thermal three-pulse ALD of Ru on Ru(10-15): Ru(PhEt)(chd) first, O<sub>3</sub> second, H<sub>2</sub> third (doses: 10 Pa for 2 s then 100 Pa for 10 s then 100 Pa for 10 s, with 5 s purges, PhEt: ethylbenzene, chd: 1,3-cyclohexadiene) was studied in a mean-field microkinetic model on RPBE//rev-vdW-DF2 (worse than guessing on published processes) (remark: this model missed its lab check; every site acts as a step edge in the model; the precursor already loosens a ligand as it lands; the model has no sink for the precursor's carbon, so any that stays limits growth; etching; that may be false, as this functional puts deposition too far uphill; etching may be this functional's error), where its net Ru GPC at 300 °C equals -140 atoms/nm².